Q: What does PBEsol give for Bi2PbBa2 (space group Cmc21)?
A: The cell volume per atom is 40 Å³/atom.

Q: What does BLYP give for Ni3Ir (space group Pmm2)?
A: The electronic DOS in a window of about ±0.2 eV centered on the Fermi energy is 1.784 states/eV per atom, the average electron speed at the Fermi level is 1.804 10⁵ m/s, the spin polarization around the Fermi energy is -47.12 % and the max. atomic spin moment ms is 0.742 μ_B.

Task: estimate the HSEsol result for Bi3SbTe6 (space group Pm).
Answer: theoretical energy band gap 0.4 eV

Q: What does PBE give for CoCsCl3 (space group P63/mmc) (spins alternating (0001) planes)?
A: The density ρ is 3.488 g/cm³ and the mean nearest-neighbor separation is 2.693 Å.

Task: estimate the PBEsol result for AlGaNa2O4 (space group Pc).
Answer: mh* (harmonic average over directions) 3.040 m0

Q: What does vdW-DF give for Sn2Si3CGe4 (space group Imm2)?
A: The formation energy from the elements is 0.3 eV/atom.

Task: estimate the LDA result for MgSnN2 (space group R3m) (on the lattice of MgGeN2).
Answer: lowest optical-branch frequency at the BZ center (negative for an imaginary mode) 67.61 1/cm

Task: estimate the GFN1-xTB (tight binding) result for PbSi5N8 (space group R-3m) (+1.5% biaxial strain in the (0001) plane).
Answer: cell volume per atom 10 Å³/atom

Task: estimate the r2SCAN result for NiPdB (space group Pmn21) (remark: doubtful: it includes the strain energy of another functional's geometry).
Answer: formation energy from the elements -0.2 eV/atom

Task: estimate the WC result for InSc2YN4 (space group I-4m2) (-1% biaxial strain in the (001) plane).
Answer: theoretical Eg^dir 0.716 eV

Task: estimate the MACE-MPA-0 (machine-learned potential) result for Hf2SrBaO6 (space group Amm2).
Answer: Hill shear modulus 70.18 GPa, Hill-averaged Young's modulus 176.4 GPa, polycrystalline Poisson's ratio ν (Hill average) 0.257, speed of sound (longitudinal, polycrystalline) 5.254 km/s, S-wave velocity of the polycrystalline material 3.006 km/s and θD from elastic constants 407.8 K

Task: estimate the PBEsol result for Pb2STe (space group Pmm2) (+1.5% biaxial strain in the (100) plane) (remark: doubtful: the gap is so narrow that the bands may be inverted).
Answer: mh* (harmonic average over directions) 0.113 m0

Q: What does MACE-MPA-0 (machine-learned potential) give for TiInO3 (space group Pm-3m)?
A: The formation energy from the elements is -2.2 eV/atom.

Q: What does PET-OMat-S (machine-learned potential) give for Ni2LaBaS6 (space group Fm-3m) (remark: without LO-TO splitting)?
A: The highest optical phonon frequency at Γ is 362 1/cm.

Task: estimate the LDA result for Sc4GaN5 (space group R-3m).
Answer: cell volume per atom 11 Å³/atom

Task: estimate the LDA (VWN) result for Bi2RuFeO6 (space group R3).
Answer: electronic DOS in a window of about ±0.2 eV centered on the Fermi energy 0.724 states/eV per atom, spin polarization around the Fermi energy 25.45 % and max. atomic spin moment ms 3.527 μ_B

Task: estimate the r2SCAN+rVV10 result for InGa2B3P6 (space group P3m1).
Answer: electronic DOS in a window of about ±0.4 eV centered on the Fermi energy 0.253 states/eV per atom

Q: What does PBE give for BiAg2S3 (space group P21/c) (remark: doubtful)?
A: The average electron effective mass is 1.05 m0.

Q: What does PBE give for Ti2N2O (space group Cmc21)?
A: The K0 is 101 GPa.

Q: What does PET-MAD-S 1.6 (machine-learned potential) give for Al3Ag (space group Pm-3m) (on the lattice of CuAl3) (remark: without LO-TO splitting)?
A: The highest optical phonon frequency at Γ is 378 1/cm.

Task: estimate the LAK result for AgCo3 (space group I4/mmm) (spins ferromagnetic).
Answer: electronic DOS in a window of about ±0.4 eV centered on the Fermi energy 0.732 states/eV per atom, spin polarization around the Fermi energy -67.22 % and max. atomic spin moment ms 2.094 μ_B

Q: What does PBE give for Co3NiCu (space group R3m) (-1.6% uniaxial strain along [0001])?
A: The magnetic moment is 1.1 μB per atom.

Task: estimate the PBE result for TiZrHf2O8 (space group Cm).
Answer: average electron effective mass 1.02 m0

Task: estimate the PBEsol result for PbBaS2 (space group R-3m) (remark: doubtful).
Answer: formation energy from the elements -1.3 eV/atom